DFT results

crystal, symmetry, functional, real part of the dielectric function at 633 nm, imaginary relative permittivity (2nk) at 633 nm
Ag2Au3Zn2, "Immm, No. 71", DFT (r2SCAN), -15, 11
Y2GeSe, I41/amd, r2SCAN+rVV10, 4.5, 9.9
Ga12Ho4Ni, "Im-3m, No. 229", DFT (r2SCAN), -5.0, 33
GaMo3NPt, "P2_13, No. 198", DFT (r2SCAN), 3.8, 33
CuNi2Te3, P21/m, r2SCAN+rVV10, -5.0, 10
Ag3La2PdSn4, "P-4m2, No. 115", DFT (r2SCAN), -3.2, 17
BaPd5Si2, Immm, DFT (r2SCAN), -2.0, 16
As3Rh4ScSr2, "P-4m2, No. 115", DFT (r2SCAN), 2.8, 13
Nb2NiSn, "P4/mmm, No. 123", DFT (r2SCAN), -2.0, 17
AgAl2Pd2Sc, "P-3m1, No. 164", DFT (r2SCAN), -7.8, 11
As3Ra, "C2/m, No. 12", r2SCAN+rVV10, 14, 6.0
Ag2S6Ta3Te, "Amm2, No. 38", DFT (r2SCAN), 9.3, 9.8
Ca3Ga4Ni4, "I-43m, No. 217", DFT (r2SCAN), -1.9, 14
LaPd2Sn2, "P2_1/m, No. 11", DFT (r2SCAN), -6.1, 14
Au2Ba3In3, "Cmcm, No. 63", DFT (r2SCAN), -0.25, 13
Pd8AsP2, C2/m, DFT (r2SCAN), -3.4, 20
AgNi2Sc6, "Immm, No. 71", DFT (r2SCAN), -1.8, 16
ZrNiAl3, Pnma, DFT (r2SCAN), 4.3, 22
NPdZr3, "Cmcm, No. 63", DFT (r2SCAN), -0.94, 21
AlGeLaZn2, "P4/nmm, No. 129", DFT (r2SCAN), 3.2, 23
GaRu3Ti2, "P-3m1, No. 164", DFT (r2SCAN), 26, 29
La4PtSe2Te, "P2/m, No. 10", r2SCAN+rVV10, 0.67, 4.0
PrCoSi, P4/nmm, DFT (r2SCAN), 4.1, 17
Al5SrZn7, "Imm2, No. 44", DFT (r2SCAN), -26, 34
GaNbRu, "P-62m, No. 189", DFT (r2SCAN), 16, 39
Al2Li2PdPtSc2, "P-4m2, No. 115", DFT (r2SCAN), 21, 15
Al3Si2Tb2, "C2/m, No. 12", DFT (r2SCAN), 5.0, 28
NdTlZn, "P6_3/mmc, No. 194", DFT (r2SCAN), 0.10, 16
C3Hf8N3Zn2, "P-3m1, No. 164", DFT (r2SCAN), -2.9, 17
GeNi6Sb, "P4/mmm, No. 123", DFT (r2SCAN), -13, 24
Ni5P2Zr, "Immm, No. 71", DFT (r2SCAN), -1.9, 18
AgGa7, Fm-3m, DFT (r2SCAN), -55, 23